Calculated properties

When vanadium at the Al position in 2H-AlN (charge -1, spin 3/2, about C1 symmetry, nucleus: Al with 4 N at 1.83 to 1.91 Å, 3.11 Å from the atom with the most spin) is calculated with PBEsol on HSE06 geometries (remark: the isotropic part lacks core polarization), the ²⁷Al isotropic hyperfine coupling constant is 8.86 MHz and the ²⁷Al anisotropic hyperfine constant b (A∥ = a + 2b) is -0.58 MHz.

We ran PBEsol on HSE06 geometries on Zn on Al's site next to Zn on Al's site in alpha-Al2O3 (space group R-3c) (charge -1, spin 1/2, about C1 symmetry, nucleus: Al with 6 O at 1.86 to 1.97 Å, 1.86 Å from the atom with the most spin) (remark: HSE06, which gave the structure, may spread the hole too far; the isotropic part lacks core polarization) and found that its ²⁷Al isotropic hyperfine coupling constant is -8.23 MHz and its ²⁷Al anisotropic hyperfine constant b (A∥ = a + 2b) is 0.51 MHz.